First-principles data

Task: estimate the TASK result for interstitial O near the interface of Hf0.5Zr0.5O2/SiO2 on Si(001) (SiO2 on the top face of Si(001), in the amorphous SiO2 0.9 Å from interface 1, 2-fold Si-coordinated at charge +1, 2-fold at charge -2) (remark: one site in one model; a metastable level in HSE06; its rebonding leaves an atom further out short of a bond; the defect moves or rebonds away from this site; not converged with the cell's size; the same calculation in HSE06 missed its lab check).
Answer: thermodynamic transition level ε(0/-1) relative to the Si valence band maximum 0.63 eV

Q: What does HSE06 give for In on Si's site near the interface of SiO2 on Si(001) (model 3) (3.4 Å into the Si from interface 1) (remark: one site in one model; this method missed its lab check)?
A: The thermodynamic transition level ε(0/-1) relative to the Si valence band maximum is 0.10 eV.